Calculated properties

At the optB88-vdW level, orthorhombic Mg4NiZn (Fmmm) shows a N(E) within ~0.4 eV of EF of 0.413 states/eV per atom.

According to DFT (PBEsol), trigonal Sr3HfFe2O9 (P-3m1) (remark: doubtful: the moment doesn't fit the electron count, so bands are partly filled on this k-mesh) has a N(E) within ~0.4 eV of EF of 0.303 states/eV per atom, a spin polarization P close to the Fermi level of -22.06 % and a maximum local spin moment of 2.335 μ_B.

At the MS-PBEl level, N substituting for C (N(C)) (site 2 of 2) in rhombohedral TiMoC (R3m) (on 1 of 8 sublattice sites) shows a N(E) within ~0.4 eV of EF of 0.683 states/eV per atom.

According to HSE12, Sb substituting for S (Sb(S)) (site 1 of 6) in trigonal NbWMoS6 (P3m1) (on 1 of 24 sublattice sites) has a N(E) within ~0.4 eV of EF of 0.111 states/eV per atom.

At the hybrid DFT (HSE06) level, a neutral Cu-on-Al antisite (Cu(Al)) (14-fold site) in orthorhombic Rh4CuAl3 (Pmmm) (calculated in a cell of 32 atoms) shows a N(E) within ~0.4 eV of EF of 0.336 states/eV per atom.

At the r2SCAN+SOC level, Hf substituting for Ag in hcp Ag (P63/mmc) (1 in 36) shows a N(E) within ~0.4 eV of EF of 0.309 states/eV per atom.

According to DFT (r2SCAN), the neutral H interstitial (H(i)) in trigonal TaNbMo5P7 (P3m1) (calculated in a cell of 42 atoms) has a N(E) within ~0.4 eV of EF of 0.406 states/eV per atom.

According to DFT (r2SCAN), orthorhombic BaCoSi2 (Pmmn) has a N(E) within ~0.4 eV of EF of 0.503 states/eV per atom.

At the optPBE-vdW level, F substituting for N (F(N)) in cubic Ti4N (Pm-3m) (25% F doping) shows a N(E) within ~0.4 eV of EF of 0.979 states/eV per atom.

At the TM level, Mn substituting for Ir (Mn(Ir)) in cubic VIr3 (Pm-3m) (on 1 of 24 sublattice sites) shows a N(E) within ~0.4 eV of EF of 0.620 states/eV per atom, a spin polarization P close to the Fermi level of -7.12 %, a total spin moment ms of the cell of 1.591 μ_B and a maximum local spin moment of 2.024 μ_B.

According to DFT (r2SCAN), tetragonal WPdNi2Ge2 (P4mm) has a N(E) within ~0.4 eV of EF of 0.670 states/eV per atom.

According to optPBE-vdW, a neutral Ga vacancy in IrZnGa (P-62m) (27-atom cell) has a N(E) within ~0.4 eV of EF of 0.374 states/eV per atom.

At the DFT (PBEsol) level, a neutral Ag interstitial (Ag(i)) in tetragonal Sr2CaAg2 (P4/mbm) (calculated in a cell of 30 atoms) shows a N(E) within ~0.4 eV of EF of 0.651 states/eV per atom.

According to HSEsol, monoclinic SrCu3 (C2/m) has a N(E) within ~0.4 eV of EF of 0.357 states/eV per atom.

According to r2SCAN+SOC, the neutral C interstitial (C(i)) in hexagonal Hf2InN (P63/mmc) (calculated in a cell of 32 atoms) has a N(E) within ~0.4 eV of EF of 0.320 states/eV per atom.

At the r2SCAN+SOC level, a neutral Ag-site vacancy (V(Ag)) in hexagonal LaAg2Al3 (P6/mmm) (calculated in a cell of 36 atoms) shows a N(E) within ~0.4 eV of EF of 0.307 states/eV per atom.

At the hybrid DFT (HSE06) level, tetragonal CaNi2Cu4 (I4/mmm) shows a N(E) within ~0.4 eV of EF of 0.345 states/eV per atom.

According to GFN1-xTB (tight binding), a neutral S vacancy (next to 1 Nb and 2 Zr) in Zr3NbS8 (R-3m) (24-atom cell) (remark: doubtful: the cell, or its vacuum, may be too small for this result) has a N(E) within ~0.4 eV of EF of 0.797 states/eV per atom.

At the DFT (PBEsol) level, a neutral Mo-site vacancy (V(Mo)) in tetragonal Ti4MoNi (P4/mmm) (calculated in a cell of 24 atoms) shows a N(E) within ~0.4 eV of EF of 1.261 states/eV per atom.

According to DFT (r2SCAN), C15 HfCo2 (Fd-3m) has a N(E) within ~0.4 eV of EF of 0.723 states/eV per atom and a maximum local spin moment of 1.291 μ_B.

According to TM, tetragonal ordered TiTa0.5Nb0.5Te (P4mm) has a N(E) within ~0.4 eV of EF of 0.723 states/eV per atom.

At the r2SCAN+rVV10 level, Co substituting for Ni (Co(Ni)) in tetragonal Pt2NiZn (P4/mmm) (on 1 of 8 sublattice sites) shows a N(E) within ~0.4 eV of EF of 0.618 states/eV per atom, a spin polarization P close to the Fermi level of -43.05 %, a total spin moment ms of the cell of 11.4 μ_B and a maximum local spin moment of 2.299 μ_B.

At the r2SCAN+SOC level, orthorhombic ordered Ta1.5Nb0.5WRu (Pmm2) shows a N(E) within ~0.4 eV of EF of 0.479 states/eV per atom.

According to hybrid DFT (HSE06), rhombohedral Rh3Te8 (R-3) has a N(E) within ~0.4 eV of EF of 0.265 states/eV per atom.

According to HSEsol, S substituting for N (next to 5 Hf and 1 Ti) in Hf2TiN3 (P21/m) (1 in 12) has a N(E) within ~0.4 eV of EF of 0.289 states/eV per atom.

According to DFT (PBEsol), Na substituting for K (Na(K)) in orthorhombic CsKMgPb (Ama2) (on 1 of 8 sublattice sites) has a N(E) within ~0.4 eV of EF of 0.533 states/eV per atom.

According to vdW-DF-C09, a neutral Au vacancy (site 1 of 3) in PtAu3 (Pmm2) (32-atom cell) has a N(E) within ~0.4 eV of EF of 0.452 states/eV per atom.

According to DFT (PBEsol), RuNi3InSi7 (P1) (close pair) has a N(E) within ~0.4 eV of EF of 0.291 states/eV per atom and a pair interaction energy (negative = attractive) of -0.286 eV.

According to DFT-LDA, a neutral Au vacancy (site 4 of 4) in Au4Ga3Sn3 (P3m1) (40-atom cell) has a N(E) within ~0.4 eV of EF of 0.362 states/eV per atom.

At the DFT-LDA level, a neutral Zn-on-Ag antisite (site 2 of 4) in Ag9Zn2Al (P4/mmm) (24-atom cell) shows a N(E) within ~0.4 eV of EF of 0.311 states/eV per atom.

At the hybrid DFT (HSE06) level, a neutral Zn-on-Si antisite in CaZn2AlSi (I-4m2) (25-atom cell) shows a N(E) within ~0.4 eV of EF of 0.211 states/eV per atom.

At the AM05 level, Pd2Cd3In3 (Amm2) shows a N(E) within ~0.4 eV of EF of 0.310 states/eV per atom.